First-principles data

silver technetium chloride (Ag₂TcCl₆) [R3̄, No. 148]
functional: HSE06 with spin-orbit coupling where it matters
remark: without spin-orbit coupling
electron effective mass m*: 3.03 m_0

calcium molybdenum nitride (CaMoN₃) [C2/m, No. 12]
functional: r2SCAN, without spin-orbit coupling, over all directions
electron effective mass m*: 2.78 m_0

Y4Zr3O12 [P-1]
functional: r2SCAN, without spin-orbit coupling, over all directions
electron effective mass m*: 1.75 m_0

Br1 Ge1 I1 [R3̄m, No. 166]
functional: r2SCAN, without spin-orbit coupling
electron effective mass m*: 0.39 m_0

TlSrCl3 [Pnma], carriers: electrons
functional: HSE06 with spin-orbit coupling where it matters, over all directions
electron effective mass m*: 1.92 m_0

Al1 B2 Bi1 O6 [R3̄, No. 148], carriers: electrons
functional: HSE06 without spin-orbit coupling, over all directions
electron effective mass m*: 1.89 m_0

wolframite-type scandium tantalate, carriers: electrons
functional: HSE06 with spin-orbit coupling where it matters, over all directions
electron effective mass m*: 2.37 m_0

rutile germanium dioxide [P4₂/mnm, No. 136]
functional: r²SCAN
electron effective mass m*: 0.28 m_0